Calculated properties

gas-phase oxidative addition WCp2 + HBr → WHCp2Br / ωB97M-V//ωB97X-D3(BJ) (remark: this method missed its lab check on activation energies; strong spin-orbit coupling is left out) / enthalpy barrier at 298 K with respect to the free reactants on the singlet potential energy surface: 24.8 kJ mol⁻¹
amorphous 4:1:1 indium-gallium-zinc oxide, O atom (bonded to 1 In, 1 Ga and 2 Zn at 1.88 to 2.39 Å), no defects, quench #7 / DFT (r2SCAN) (remark: such values missed their lab check; a learned potential made the glass) / nuclear quadrupole coupling constant C_Q of ¹⁷O: 2.50 MHz / asymmetry parameter of the nuclear quadrupole interaction: 0.58
orthorhombic HfO2 (Pca2_1), La–Ta complex (La_Hf–Ta_Hf), spin-1/2 center with charge -1 and roughly C1 symmetry / r2SCAN on HSE06 geometries (remark: the electron may be partly the host's own) / net unpaired spin on all hafnium atoms combined: 0.08 electrons / net unpaired spin on all lanthanum atoms combined: 0.02 electrons / net unpaired spin on all oxygen atoms combined: 0.27 electrons / net unpaired spin on all tantalum atoms combined: 0.64 electrons
reaction Sc(acac)3* → Sc(CH3C(O)CHC(CH2)O)(acac)2* + H* on Al/Sc-terminated Al3Sc(111) precovered with 10.3 Sc per nm², 2.03 nm² cell, acac: acetylacetonate / harmonic transition-state theory on r2SCAN+rVV10//rev-vdW-DF2 (remark: the same calculation in rev-vdW-DF2 missed its lab check on clean surfaces' barriers; the surface itself rearranges; may include the slab's own magnetism; it may split as it lands; may be too fast, as any rise to the separated fragments isn't counted) / decadic logarithm of the forward rate coefficient in s⁻¹ at 200 °C: 7.6 / decadic logarithm of the forward rate coefficient in s⁻¹ at 300 °C: 8.5 / decadic logarithm of the forward rate coefficient in s⁻¹ at 400 °C: 9.2